| crystal | space group | theory | result | observed |
|---|---|---|---|---|
| silver vanadium fluoride AgVF6 | P4_2/mcm, tetragonal | DFT-r2SCAN | electron effective mass m_n* (density of states) 23 m_e; conduction band effective density of states N_c at room temperature 2.8e+21 cm⁻³; energy separation to the next conduction band 0.00 eV; valence-band hole effective mass 3.9 m_e; m*_DOS,h 4.1 m_e; valence-band effective DOS at room temperature 2e+20 cm⁻³ | - |
| Rb2CuHCl6 | I4/mmm, tetragonal | r²SCAN+rVV10 | electron effective mass m_n* (density of states) 3.9 m_e; conduction band effective density of states N_c at room temperature 1.9e+20 cm⁻³; valence-band hole effective mass 2.0 m_e; m*_DOS,h 7.4 m_e; valence-band effective DOS at room temperature 5e+20 cm⁻³; energy separation ΔE to the next valence band 0.00 eV | - |
| calcium gallium phosphide Ca3GaP3 | Cmce, orthorhombic | DFT-r2SCAN | electron effective mass m_n* (density of states) 0.53 m_e; conduction band effective density of states N_c at room temperature 9.7e+18 cm⁻³; energy separation to the next conduction band 0.41 eV; valence-band hole effective mass 0.79 m_e; m*_DOS,h 0.87 m_e; valence-band effective DOS at room temperature 2e+19 cm⁻³ | - |
| Sr2MnCrN4 | Pmmn | DFT-r2SCAN | electron effective mass m_n* (density of states) 2.4 m_e; conduction band effective density of states N_c at room temperature 9.3e+19 cm⁻³; CB1–CB2 separation within the CBM spin channel 0.18 eV; valence-band hole effective mass 1.7 m_e; m*_DOS,h 2.9 m_e; valence-band effective DOS at room temperature 1.3e+20 cm⁻³ | - |
| La2GeS5 | P2_1/c, monoclinic | DFT-r2SCAN | electron effective mass m_n* (density of states) 2.5 m_e; conduction band effective density of states N_c at room temperature 9.8e+19 cm⁻³; energy separation to the next conduction band 0.00 eV; valence-band hole effective mass 1.1 m_e; m*_DOS,h 1.6 m_e; valence-band effective DOS at room temperature 5e+19 cm⁻³ | - |
| C18H14N2 | Pc, monoclinic | r²SCAN+rVV10 | electron effective mass m_n* (density of states) 4.2 m_e; conduction band effective density of states N_c at room temperature 2.1e+20 cm⁻³; energy separation to the next conduction band 0.17 eV; valence-band hole effective mass 5.3 m_e; m*_DOS,h 6.7 m_e; valence-band effective DOS at room temperature 4.3e+20 cm⁻³ | - |
| rubidium indium tin fluoride RbInSnF6 | P312, trigonal | DFT-r2SCAN | electron effective mass m_n* (density of states) 1.1 m_e; conduction band effective density of states N_c at room temperature 2.7e+19 cm⁻³; energy separation to the next conduction band 1.13 eV; valence-band hole effective mass 5.3 m_e; m*_DOS,h 11 m_e; valence-band effective DOS at room temperature 9.2e+20 cm⁻³ | - |
| Cs2Na2IrO4 | C2/m | DFT-r2SCAN | electron effective mass m_n* (density of states) 19 m_e; conduction band effective density of states N_c at room temperature 2.2e+21 cm⁻³; CB1–CB2 separation within the CBM spin channel 0.03 eV; valence-band hole effective mass 49 m_e; m*_DOS,h 12 m_e; valence-band effective DOS at room temperature 1e+21 cm⁻³ | - |
| barium scandium tantalum sulfide Ba2ScTaS6 | R-3m, rhombohedral | DFT-r2SCAN | electron effective mass m_n* (density of states) 0.30 m_e; conduction band effective density of states N_c at room temperature 4e+18 cm⁻³; energy separation to the next conduction band 0.57 eV; valence-band hole effective mass 0.77 m_e; m*_DOS,h 0.79 m_e; valence-band effective DOS at room temperature 1.7e+19 cm⁻³ | - |
| InCrCl2F | P4/mmm, tetragonal | r²SCAN+U | electron effective mass m_n* (density of states) 1.1 m_e; conduction band effective density of states N_c at room temperature 3.1e+19 cm⁻³; CB1–CB2 separation within the CBM spin channel 0.48 eV; valence-band hole effective mass 0.68 m_e; m*_DOS,h 1.8 m_e; valence-band effective DOS at room temperature 6.1e+19 cm⁻³ | - |
| scandium gallium aluminum oxide ScGaAl2O6 | C2/c, monoclinic | DFT-r2SCAN | electron effective mass m_n* (density of states) 0.47 m_e; conduction band effective density of states N_c at room temperature 8.2e+18 cm⁻³; energy separation to the next conduction band 0.52 eV; valence-band hole effective mass 2.6 m_e; m*_DOS,h 3.9 m_e; valence-band effective DOS at room temperature 1.9e+20 cm⁻³ | - |
| zinc germanium phosphide | P-4m2, tetragonal | DFT-r2SCAN | electron effective mass m_n* (density of states) 0.30 m_e; conduction band effective density of states N_c at room temperature 4.1e+18 cm⁻³; energy separation to the next conduction band 2.29 eV; valence-band hole effective mass 0.34 m_e; m*_DOS,h 0.88 m_e; valence-band effective DOS at room temperature 2.1e+19 cm⁻³ | ZnGeP2 (I-42d): hole mass 0.5 m_e (260 to 430 K, transport) |